Calculated properties

With DD-PBE0 on HSE06 geometries, we obtain for Li at the Al position complexed with Hf at the Al position in wurtzite AlN (P6_3mc, hexagonal) (charge 0, spin 1/2, about C1 symmetry, nucleus: Al with 4 N at 1.87 to 1.91 Å, 1.91 Å from the atom with the most spin) (remark: the isotropic part lacks core polarization) an a_iso(²⁷Al) of -24.1 MHz and a ²⁷Al anisotropic hyperfine constant b (A∥ = a + 2b) of 1.33 MHz.
Calculations on N at the O position complexed with Ga at the Al position in α-Al2O3 (charge 0, spin 1/2, about C1 symmetry, nucleus: Al with 5 O at 1.86 to 2.00 Å and 1 N at 1.89 Å, 1.89 Å from the atom with the most spin) with HSE06 hybrid DFT (remark: the isotropic part lacks core polarization) yield an a_iso(²⁷Al) of -22.0 MHz and a ²⁷Al anisotropic hyperfine constant b (A∥ = a + 2b) of 1.47 MHz.